Simulation summary

Crystal, Case, Functional, Mean nearest-neighbour distance [Å], z_max − z_min of the atomic positions [Å], Cell length a [Å], Mean distance between the indium site and the 6 closest atoms [Å]
GeIn₂Te₄, 2D slab, DFT (PBEsol), 2.878, 10.26, 4.193, 2.992